| compound | system | functional | remark | result |
|---|---|---|---|---|
| unsupported monoclinic θ-Al2O3(100) film (C2/m, 3 cation layers) | Miller indices referred to a 11.8 × 2.9 × 5.6 Å cell, clean surface | one-shot HSE06 on r2SCAN+rVV10 orbitals and geometries | this method missed its lab check; the k-mesh can miss a band edge | ionisation energy from the bulk band edge (face with the higher vacuum level) 10.50 eV; ionisation potential from the bulk valence band maximum at the lower-vacuum-level face 7.86 eV |
| an O vacancy near the interface of HfO2/SiO2 on Si(001) | 2.2 Å into the amorphous SiO2 from interface 1, the upper (001) face of Si against SiO2, at a site bonded to 2 Si | DFT-HSE06 | one site in one model; one charge is only metastable; not converged with the cell's size; this method missed its lab check | defect level (+2/0) above EV of silicon -0.92 eV; energy from the +2/0 defect level up to the conduction band minimum of silicon 2.05 eV; trap energy ET − EV for the +2/0 transition, with respect to the a-SiO2 valence band 2.88 eV; EC − Et (+2/0, a-SiO2) 4.60 eV; trap energy ET − EV for the +2/0 transition, with respect to the a-HfO2 valence band 2.27 eV; EC − Et (+2/0, a-HfO2) 3.28 eV |